First-principles data

compound & space group & functional & volume [Å^3/atom] \\
\hline
Cd₂PdPt₃Y₂ & P3m1 & PET-OMAD-S (machine-learned potential) & 19.5 \\
Lu3Zn4Si2 & P-62m & PET-OMAD-S (machine-learned potential) & 17.4 \\